Calculated properties

compound  symmetry  case  functional  remark  result
tantalum nitride TaN  P6̄m2, no. 187  random distribution of Al on the Ta sublattice, defect-to-lattice-site ratio 11.8:100, corresponding to 24% of the tantalum positions  PBEsol  -  root-mean-square displacement of atoms from their ideal lattice positions 0.12 Å; largest principal strain against the perfect crystal at equal volume (in any cell, uncertain by up to 2 points) 1.0 %
initially unpassivated, dimerized silicon (100) in the buckled p(2×2) structure, after adsorbing 1.7 bromine atoms per nm²  -  removal of one surface atom as SiBr(g), periodic surface cell, 1.18 nm² in area  RPBE//r2SCAN+rVV10  not checked against measurements; an upper bound  energy of removal at the most favourable site found, using surface ligands where any are needed 4.95 eV
N on O's site in amorphous Ga-Zn oxide (Ga:Zn = 1:1)  -  at an O site originally bonded to Ga at 1.80 Å, Ga at 1.83 Å, Zn at 1.95 Å  DD-PBE0  a learned potential made the glass; not checked against measurements, and a related check on crystals missed; a single hole may be bound too weakly; one site in one model  correlation energy U including structural relaxation 0.69 eV
gas-phase dissociative electron attachment e⁻ + NHiPr → NiPr⁻ + H  -  parent molecule: isopropylaminyl radical  B2GP-PLYP-D3(BJ)//ωB97X-D3(BJ)  not checked against measurements  minimum energy thermochemically required for the reaction at 0 K 3.32 eV
amorphous In-Ga-Zn-O (In:Ga:Zn = 3:1:1)  -  O atom (bonded to 1 In and 2 Ga; 3.60 Å from the defect) at an O vacancy (charge +2; the missing O was bonded to 3 In and 1 Ga; nearest metals Ga at 2.1 Å, In at 2.5 Å, In at 2.5 Å, In at 2.7 Å and In at 3.3 Å)  HSE06 on r2SCAN geometries  such values missed their lab check; a learned potential made the glass  NQCC C_Q for ¹⁷O 5.11 MHz
regular network Zn-O bond near the interface of a-InGa₃Zn₂O₈ with an a-Al₂O₃ overlayer  -  0.5 Å into the amorphous InGa3Zn2O8 from interface 2, total charge 0, reaction: among the atoms of Zn-O + H2O, a step that breaks O-Al, Al-O and O-H and forms In-O, O-Al and O-H  r2SCAN  one path at one site in one model; not checked against measurements  formation energy of the initial state from the neutral site and gas-phase H₂O 0.03 eV; EFS relative to neutral site + H₂O(g) 0.25 eV
Si0.5Ge0.5(100), with OH on each dimer's Si and H on its Ge, on alternate sides of the row  -  C atom (in C5H8O2; bonded to H and 2 C) of reacted acetylacetone (enol) (inserted into a surface Ge-Si bond), coverage 0.82 per nm²  r2SCAN on r2SCAN+rVV10 geometries  one random arrangement of the alloy; other products may be lower  net Bader charge of the carbon atom in the ground state -0.04 e; final-state Bader charge of C, including the core-hole charge -1.24 e; increase in the adsorbate's Bader electron population with the core hole (an overestimate of the charge transfer) 0.26
CO/Mo(111)  -  -  detailed balance with unit sticking on r2SCAN+rVV10//rev-vdW-DF2  the same calculation in rev-vdW-DF2 missed its lab check on binding energies  lg(k_des/s⁻¹) at T = 200 °C -6.6; lg(k_des/s⁻¹) at T = 300 °C -2.6; lg(k_des/s⁻¹) at T = 400 °C 0.1
pristine (100) surface of TiN  -  reaction HfCl4 → HfCl3* + Cl* at a full inhibitor layer of butanal (bound by butanal → C4H7O* + ½ H2; 5.6 per nm²), less one molecule per cell,, surface cell area 1.78 nm², p = 10 Pa  transition-state theory on optB88-vdW//r2SCAN+rVV10  not checked against measurements; from a constrained structure, not a true saddle; other bonds change too; the product can fall back, so it assumes a further step that takes 1 s; with estimated vibrations  log10(r_net / s⁻¹) per site at 150 °C, competing reactions neglected 3.7; log10(r_net / s⁻¹) per site at 250 °C, competing reactions neglected 2.3; log10(r_net / s⁻¹) per site at 350 °C, competing reactions neglected -0.1
hydroxylated α-cristobalite SiO₂(101) with 4.9 single silanols per nm²  -  reaction O-SiMe3* + [AlMe2(OiPr)]2 → O-Al2Me3(OiPr)2* + SiMe4 (inhibitor's displacement; following O-H* + SiMe3(NMe2) → O-SiMe3* + HNMe2; the grafted Si is bonded to one O of the surface), slab model with a 1.63 nm² lateral cell  HSE06-D3(BJ)//r2SCAN+rVV10  not checked against measurements  ΔE‡ (from the adsorbed state) 3.06 eV; ETS − E(separated reactants) 2.04 eV; reverse activation energy from the adsorbed products 3.40 eV; energetic span of the reaction path, desorption included (largest rise from any state to a later one) 3.06 eV
clean copper (111) surface  -  ordered monolayer of the thiol C12H10S (R-SH → RS* + ½ H2, R = biphenyl-4-yl)  optB88-vdW on rev-vdW-DF2 geometries  not checked against measurements; without the metal adatoms that real thiolates bind; a small difference, which magnifies errors  ΔE_rxn per additional molecule for a coverage change from 3.64 to 4.55 nm⁻² (exothermic if negative) -1.5 eV; ΔE_rxn per additional molecule for a coverage change from 4.55 to 5.21 nm⁻² (exothermic if negative) 1.4 eV
gas-phase reaction InH2Cl → InH2 + Cl  -  -  ωB97M-V//PBE0-D3(BJ)  not checked against measurements  ΔH_diss(298 K) of the bond 414.4 kJ/mol; ΔGr at 298 K and 1 bar 378 kJ/mol; ΔGr at 500 K and 1 bar 353 kJ/mol; ΔGr at 700 K and 1 bar 328 kJ/mol